{"formula": "Au1 Bi1 Ge1", "sg": "P3m1", "xc": "r2SCAN meta-GGA", "θ_D from the mean sound velocity [K]": 98.60}
{"formula": "Ag2 Ga2 Se1 Te3", "sg": "C2", "xc": "GGA-PBEsol", "θ_D from the mean sound velocity [K]": 191.2}
{"formula": "Al3 Ca1 Ge2 La2 Pt1", "sg": "Amm2", "xc": "GGA-PBEsol", "θ_D from the mean sound velocity [K]": 329.5}
{"formula": "C4 Hg1 Mg1 N4 S4", "sg": "I-4", "xc": "GGA-PBEsol", "θ_D from the mean sound velocity [K]": 129.7}
{"formula": "Ag1 Mg1 Zn2", "sg": "I4/mmm", "xc": "HSE06 hybrid DFT", "θ_D from the mean sound velocity [K]": 238.6}
{"formula": "Au3 Sn4", "sg": "C2/m", "xc": "r2SCAN meta-GGA", "θ_D from the mean sound velocity [K]": 136.0}
{"formula": "AgSn2Sb", "sg": "R-3m", "xc": "GGA-PBEsol", "θ_D from the mean sound velocity [K]": 173.1}
{"formula": "Sr2SiO4", "sg": "P21/m", "xc": "GGA-PBEsol", "θ_D from the mean sound velocity [K]": 335.4}